DFT results

Ni1 Si2 Ta1 (space group Cmcm), fixed ZrNiSi₂ cell by HSE -> average DOS within approximately ±0.2 eV of the Fermi level 0.356 states/eV per atom